Simulation summary

Compound & Method & Result \\
\hline
AlIn$_{3}$Sb$_{4}$ (ε = −2%) & VASP (mBJ) & radiative recombination rate constant B 1.03 10⁻¹⁰ cm³/s; log₁₀ C$_{n}$ (direct Auger) -29.33 cm⁶/s; log10 of the direct hole Auger coefficient C$_{p}$ -29.09 cm⁶/s; valley offset ΔE from Γ to the lower of X and L 0.209 eV \\
GaSb at +0.1% strain & VASP (mBJ) & radiative recombination rate constant B 0.873 10⁻¹⁰ cm³/s; log₁₀ C$_{n}$ (direct Auger) -29.96 cm⁶/s; valley offset ΔE from Γ to the lower of X and L 0.161 eV \\